First-principles data

We ran DFT-r2SCAN on a FeAl6(100) slab (space group No. 63) (ISPIN = 1) and found that its specific surface energy is 1.30 J/m^2.

When the (011) surface of Pb2P2S6 (space group P21/c) is calculated with r2SCAN+rVV10, the specific surface energy is 0.28 J/m^2.

When a NdFeGe2(010) slab (space group No. 11) is calculated with DFT-r2SCAN, the specific surface energy is 0.90 J/m^2.

We ran DFT-r2SCAN on the (100) surface of ScNi2 (space group Fd-3m) (no spin) and found that its specific surface energy is 2.04 J/m^2.